Computed values

| Formula | System | Method | Remark | Activation barrier for diffusion [eV] |
|---|---|---|---|---|
| added oxygen atom in amorphous Ti42C17N41 | in one simulation cell, at the highest saddle point of the most favorable long-range diffusion path, 1.85, 2.02 and 2.12 Å from neighboring Ti atoms, excluding zero-point energy | r²SCAN | not checked against measurements; a most stable site has a host atom moved to another place, and a lower one may have been missed; an unconverged hop may be higher; for H in metallic glasses such barriers are mostly above the measured ones; a learned potential made the glass | 3.85 |
| added argon atom in amorphous TiSi | in one simulation cell, at the highest saddle point of the most favorable long-range diffusion path, 2.28, 2.30 and 2.79 Å from neighboring Ti atoms, excluding zero-point energy | PBEsol on rescaled r²SCAN geometries | not checked against measurements; a site's energy may be too low, if the glass itself settled; a most stable site has a host atom moved to another place, and a lower one may have been missed; for H in metallic glasses such barriers are mostly above the measured ones; a learned potential made the glass | 2.33 |
| added chlorine atom in amorphous Ta75Si25 | in one cell, at the highest saddle of the easiest endless path, with nearby atoms Ta 2.31, Si 2.52, Ta 2.54, Ta 2.68, Ta 2.71 Å away, without zero-point energy | r²SCAN | not checked against measurements; a most stable site has a host atom moved to another place, and a lower one may have been missed; for H in metallic glasses such barriers are mostly above the measured ones; a learned potential made the glass | 2.40 |
| added oxygen atom in amorphous Ta50N32O18 | mean of the supercells, without zero-point correction | PBEsol on rescaled r²SCAN geometries | not checked against measurements; the glass itself settled at a site, which makes this unsure; a most stable site has a host atom moved to another place, and a lower one may have been missed; the chain of hops may not join up in DFT; exchange with the host's own atoms wasn't searched, and may be easier; for H in metallic glasses such barriers are mostly above the measured ones; a learned potential made the glass | 2.60 |